formula	symmetry	system	method	remark	energy of formation [eV]
Ca2Rh4InGa3	P-4m2	neutral Ga vacancy (5-fold site), 30-atom cell, from the pure elements	N12	doubtful: it includes the strain energy of another functional's geometry	2.4
lanthanum manganese fluoride (LaMnF5)	C2/c	neutral point defect Vac_{F} (next to 1 La and 1 Mn), 28-atom host supercell, chemical potentials taken from the elemental phases	DFT-HSE06	not the ground state	6.3
palladium tin germanide (Pd5SnGe)	P4/mmm	neutral point defect Vac_{Pd} (12-fold site), 28-atom host supercell, chemical potentials taken from the elemental phases	BEEF-vdW	doubtful: it includes the strain energy of another functional's geometry	1.0
Sc-Ag compound Sc2Ag3	I4/mmm	neutral point defect N_{i}, supercell of 25 atoms, under scandium-rich conditions	DFT-r2SCAN	-	-1.8
niobium titanium oxide (NbTi3O8)	Pmm2	neutral point defect Vac_{Ti} (site 2 of 3), 24-atom host supercell, chemical potentials taken from the elemental phases	r2SCAN+SOC	doubtful: a missing or small moment may come from starting with too little spin, or none	11.9
copper mercury gallium selenide (CuHg2GaSe4)	I-42m	neutral point defect Cu_{Ga}, 32-atom host supercell, chemical potentials taken from the elemental phases	DFT-HSE06	doubtful: it includes the strain energy of another functional's geometry	2.3
Ta-Mo-Co-Pt compound TaMoCo4Pt2	Amm2	neutral point defect Ta_{Pt} (site 1 of 2), 32-atom host supercell, chemical potentials taken from the elemental phases	DFT-r2SCAN	-	1.8
Y4Bi3	I-43d	neutral Y vacancy, 28-atom cell, Y-rich	MACE-MPA-0 (machine-learned potential)	-	0.8
Zr4CN3	P-1	neutral point defect C_{N} (site 3 of 3), 32-atom host supercell, chemical potentials taken from the elemental phases	BEEF-vdW	doubtful: it includes the strain energy of another functional's geometry	1.3
Mg-Ir-Pd-In compound Mg4IrPdIn2	P-6m2	neutral point defect Vac_{Ir}, 32-atom host supercell, chemical potentials taken from the elemental phases	PET-OMat-S (machine-learned potential)	-	1.6
Sr3Pt4Ga7	P-1	neutral Ga vacancy (5-fold site), 28-atom cell, from the pure elements	DFT-PBEsol	-	1.5
Ba3Ge2Si2	Immm	neutral point defect Ge_{i}, 35-atom host supercell, chemical potentials taken from the elemental phases	r2SCAN+SOC	doubtful: it includes the strain energy of another functional's geometry	0.8